Simulation summary

Crystal & Space group & Theory & Energy above the ground-state hull [meV/atom] & Atomization energy per atom [eV per atom] & Theoretical density [g cm⁻³] & E_form (SOC) [eV per atom] \\
\hline
Ca2GaIrO6 & #14 & DFT (r2SCAN) & 29 & 5.28 & 6.50 & -2.179 \\